Calculated properties

Task: estimate the diffusion Monte Carlo on cohesion (with LDA's fixed nodes) result for N2H6AsF5 (space group Pnn2).
Answer: cohesive energy by diffusion Monte Carlo 3.48 eV per atom

Q: What does derived from VASP (r²SCAN) and from the RPA on formation and cohesion (on r²SCAN's orbitals) give for Ca4PdCu3 (space group Pmm2)?
A: The disagreement between the RPA's formation energy and the functional's is 0.009 eV per atom.

Task: estimate the DFT (r2SCAN) result for Rh10FeB3 (space group Fm-3m).
Answer: net moment 0.58 μB/atom

Q: What does DFT (r2SCAN) give for MoTiN2 (space group P63/mmc)?
A: The theoretical band gap is 0.00 eV.

Q: What does DFT (r2SCAN) give for Ru2AlO6 (space group P321) (remark: the magnetic order is undecided)?
A: The net moment is 0.00 μB/atom.

Q: What does DFT (r2SCAN) give for a Co2Fe7(01-11) slab (space group P-3m1)?
A: The work function is 3.89 eV.

Task: estimate the DFT (r2SCAN) result for Zn9Ni2Y3 (space group Immm).
Answer: net moment 0.00 μB/atom

Task: estimate the DFT (r2SCAN) result for a NiLa4LiO8(001) slab (space group Cmmm) (remark: may be polar).
Answer: surface energy 1.26 J/m2

Q: What does DFT (r2SCAN) give for cobalt pentlandite (Co9S8)?
A: The density is 5.68 g/cm³, the energy above competing phases is 50 meV/atom, the cohesive energy is 4.32 eV/atom and the states at Fermi level is 0.30 per eV per atom.
In the lab, it shows a density of 5.22 g/cm³ (cobalt pentlandite, natural mineral, some Fe and Ni replacing Co) and a cohesive energy of 4.23 eV per atom.

Q: What does DFT (r2SCAN) give for Ga2Ag2Te3S (space group C2)?
A: The volume is 28.1 Å³/atom.

Q: What does DFT (PBEsol) give for CsCl-type BeTi?
A: The density is 3.85 g/cm³, the energy above competing phases is -1 meV/atom and the states at Fermi level is 0.22 per eV per atom.

Q: What does r²SCAN+rVV10 give for Ru3Sm2Ge5 (space group Ibam)?
A: The shear modulus is 79 GPa and the Young's modulus is 201 GPa.

Q: What does DFT (r2SCAN) give for Ru2Bi5O12 (space group C2/m)?
A: The shear modulus is 44 GPa and the Young's modulus is 118 GPa.

Q: What does DFT (r2SCAN) give for tellurium pentoxide (space group P21)?
A: The net moment is 0.00 μB/atom.

Task: estimate the DFT (r2SCAN) result for an AlGa2Mn5(100) slab (space group I4/mmm).
Answer: surface energy 1.48 J/m2

Task: estimate the r²SCAN+rVV10 result for SnSb2Te4 (space group R-3m).
Answer: energy of formation -0.18 eV/atom
When it is measured, the formation enthalpy is -143.6 kJ/mol (298 K, EMF measurements).

Q: What does DFT (r2SCAN) give for α-barium aluminum pentafluoride?
A: The shear modulus is 28 GPa and the Young's modulus is 70 GPa.

Q: What does rev-vdW-DF2 give for InSiTe3 (space group P-31m)?
A: The theoretical band gap is 0.22 eV.

Task: estimate the PET-OMat corrected by r²SCAN, by classical dynamics at 300 K result for MgVO3 (space group P-1) (temperature: 1200).
Answer: linear thermal expansion at 300 K in dynamics under a potential corrected by DFT 3.8 10⁻⁶/K

Q: What does DFT (r2SCAN) give for a NiFe4(312) slab (space group I4/m)?
A: The work function is 4.15 eV.

Task: estimate the DFT (r2SCAN) result for Ca2NaCl5 (space group Cmcm).
Answer: volume 30.3 Å³/atom

Q: What does DFT (r2SCAN) give for the (101) surface of MoZnAl2 (space group I4/mmm)?
A: The work function is 4.64 eV.

Q: What does DFT (r2SCAN) give for cesium silicofluoride (space group Fm-3m)?
A: The energy of formation is -3.43 eV/atom.
As measured, it has a formation enthalpy of -3.226 eV/atom (298 K).

Q: What does HSE06+D3 give for AlGaTeS2 (space group Cmc21)?
A: The theoretical band gap is 2.09 eV.